hybrid DFT (HSE06) gives Ag2O6RuTa in R-3 a volume of 12 Å³ per atom.
DFT (r2SCAN) gives BeF4Mn in I41/amd a volume of 11 Å³ per atom.